Calculated properties

The (100) face of WMoN (#119) (4.2 Å thin film) was studied in DFT-PBE, where its density of states within about 0.2 eV of the Fermi energy equals 0.859 states/eV per atom.
Within MACE-MPA-0 (machine-learned potential), the (101) face of CsFe2As2 (#139) (3.6 Å thin film) is found to have a surface formation energy of 0.74 J/m2.
Within DFT-PBEsol, In2GaSb3 (#44) is found to have a θD from the mean sound velocity of 210.4 K.
Within HSE06@PBE, a sheet of SnGeSSe (Pmc21) (4 layers) is found to have a calculated Eg^dir of 1.504 eV.
Within revPBE, a neutral Cd vacancy (next to 1 S and 3 Se) in Cd2SSe (#156) (32-atom cell, chemical potentials of the pure elements) (remark: doubtful: it includes the strain energy of another functional's geometry) is found to have a formation enthalpy of 2.81 eV.
A sheet of InGaS2 (#160) (2L) was studied in PBE0@PBE, where its calculated Eg^dir equals 2.915 eV.
A neutral Ta vacancy in TiTaAlC (#164) (32-atom cell, chemical potentials of the pure elements) was studied in DFT-PBE (remark: doubtful: it includes the strain energy of another functional's geometry), where its formation enthalpy equals 3.86 eV.
Mg3Al2O6 (#160) was studied in DFT-r2SCAN (remark: doubtful: it includes the strain energy of another functional's geometry), where its heat of formation equals -3.05 eV atom⁻¹.
Within SevenNet-l3i5 (machine-learned potential), the (11-20) surface of InGaSb2 (P3m1) (11.1 Å film) is found to have a surface formation energy of 0.31 J/m2.
CsKAs2F12 (#2) was studied in DFT-PBEsol, where its length of lattice vector a equals 5.081 Å, its b equals 5.085 Å and its lattice constant c equals 10.31 Å.
Within HSE06@PBE, a sheet of In5GaTe2Se4 (Cm) (2 layers) (remark: doubtful) is found to have an E_vac − E_VBM of 5.83 eV.
Within DFT-PBE, a Sn atom occupying a Sb lattice site in a sheet of InSbSe2Te (dopant: Sn, 25%) (remark: doubtful) is found to have a cell spin magnetic moment of 0.000 μ_B and a maximum local spin moment of 0.000 μ_B.